- CuSrBaGe(11-20) surface (R3m, No. 160), 6.5 Å film: r2SCAN meta-GGA electron work function 2.61 eV
- K2InTiCl6 (R-3): MACE-MPA-0 (machine-learned potential) elastic stiffness c44 6.19 GPa, max. Γ phonon freq. (computed cell) 245.2 cm-1, Hill-averaged Poisson ratio 0.358, longitudinal sound velocity v_l (polycrystalline) 3.234 km/s, polycrystalline transverse sound velocity 1.519 km/s, Debye temperature (elastic) 162.6 K
- SrB2S4 (Cc), N substituting for S (site 2 of 4), 1 in 24: HSE06 hybrid DFT (remark: doubtful: the result may have an error that comes from the set-up or the analysis) maximum spin magnetic moment on a single atom 0.450 Bohr magnetons
- PtCuSb (F-43m, No. 216), neutral Pt-site vacancy, 24-atom cell: TM D(E) averaged from about 0.4 eV below to about 0.4 eV above E_F 0.495 states/eV per atom
- Mg2Cd3Zn3S8 (Pm), neutral Cd vacancy (site 2 of 3), 32-atom cell, from the pure elements: r2SCAN meta-GGA defect formation energy 4.58 eV
- AlFe6Si5(001) surface (Immm, No. 71), 11.7 Å film: DFT-LDA D(E) averaged from about 0.2 eV below to about 0.2 eV above E_F 0.742 states/eV per atom
- ZrHf3C2N2(010) surface (C2/m, No. 12), 4.9 Å film: HSE06 hybrid DFT calculated energy gap 0.00 eV
- Ga8Te2Se5S (P1), Bi substituting for Te (site 2 of 2), 1 in 4: r2SCAN+D3(BJ)-ATM (remark: doubtful: it includes the strain energy of another functional's geometry) substitution energy 1.34 eV
- 1T-titanium ditelluride, Ti-site Sb, 1 in 9: rVV10 D(E) averaged from about 0.4 eV below to about 0.4 eV above E_F 0.545 states/eV per atom
- SnPd2Y (P6_3/mmc, No. 194), neutral Sn antisite on the Pd site, 32-atom cell, from the pure elements: r2SCAN+SOC (remark: doubtful: it includes the strain energy of another functional's geometry) defect formation energy 1.32 eV
- ZnNaKSe2, (001)-oriented film, about 8 Å thick (on the ordered crystal's own axes), with O for the outermost Se: rMS-RPBEl E_vac − E_CBM 1.50 eV
- Sn3Nb2S6Se4 (Cm, No. 8): HISS calculated minimum direct band gap 0.704 eV